optB88-vdW//r2SCAN+rVV10 run on bare Ru(0001), butanoic acid adsorbed, 1.01 nm² cell (remark: not checked against measurements) finished: molecular ΔE_ads (negative for binding) = -1.12 eV
HSE06 on r2SCAN geometries run on InGaZnO₄ with an amorphous structure, O vacancy (charge +1; the missing O was bonded to 2 In, 1 Ga and 1 Zn; nearest metals In at 2.1 Å, In at 2.2 Å, Ga at 2.4 Å, Zn at 2.5 Å and In at 3.2 Å) (remark: not checked against measurements; a learned potential made the glass; this form is never the stable one in HSE06) finished: root-mean-square width of the entire electron spin resonance spectrum arising from indium, gallium and hydrogen hyperfine interactions = 310.4 mT, second-moment width √M2 of the full In, Ga and H ESR hyperfine envelope omitting the nucleus with the largest share of M2 = 146.1 mT, fractional spin participation ratio in a supercell of approximately 170 atoms = 0.053